Calculated properties

Hg₄Zn₂Se₃Te₃ (Pm, No. 6), gold replacing mercury (AuHg) (site 4 of 4), 1 in 8 by SCAN+rVV10 (remark: doubtful: the moment doesn't fit the electron count, so bands are partly filled on this k-mesh) → net spin magnetization integrated over the cell 0.629 μB, highest spin moment of any atom 0.105 μB
LiRuPb2O6 (P21/c), S substituting for O (site 3 of 3), 1 in 24 by r2SCAN → substitution energy 2.18 eV